DFT results

- ScAgSe2 [No. 160]: GGA-PBEsol E_form -1.08 eV/atom
- TaTiSi [No. 139]: RPA@r2SCAN E_form -0.53 eV/atom
- Ti2Te [No. 194]: LDA E_form -0.32 eV/atom
- CoRh3Fe2Ga2 [No. 69]: r²SCAN E_form -0.43 eV/atom
- HgPb2ICl3 [No. 8]: vdW-DF2 E_form -1.16 eV/atom
- TiW2Sb [No. 131]: BEEF-vdW E_form 0.08 eV/atom
- Ni6GeSi2 [No. 189]: SevenNet-0 (machine-learned potential) E_form -0.45 eV/atom
- PdAu2Zn2 [No. 166]: vdW-DF-cx (remark: doubtful: it includes the strain energy of another functional's geometry) E_form -0.31 eV/atom
- sulvanite-type Cu3VTe4 [P-43m]: TM E_form -0.19 eV/atom
- Sn3P4 [No. 215]: PET-OMAD-S (machine-learned potential) E_form 0.05 eV/atom
- In3GaP4 [No. 115]: vdW-DF2 E_form -0.26 eV/atom
- Sb3GaS4Te2 [Cm]: PET-OMAD-S+D3(BJ) (machine-learned potential) (remark: doubtful: this method may have relaxed the cell to another structure than the given one) E_form -0.33 eV/atom